Calculated properties

formula  symmetry  method  real part of the relative permittivity at 633 nm  imaginary part of the relative permittivity at 633 nm
La3Ge3Cl2  C2/m  r2SCAN+rVV10  10  9.5
Y3Mg3PtCuAu  P-6, hexagonal  r²SCAN  -8.4  18
Hf3Pd2AuAl3  P-62m, hexagonal  r²SCAN  0.64  23
Ag2Mg2F7  Fd-3m, cubic  r²SCAN  1.9  0.16